First-principles data

According to DFT-PBEsol, β-strontium cyanamide has a heat of formation of -0.91 eV atom⁻¹. In the lab, SrCN2 (phase not stated) shows a formation enthalpy of -72.5 kcal/mol (298 K). At the DFT (r2SCAN) level, WAg [P4/nmm] shows a heat of formation of 0.49 eV atom⁻¹.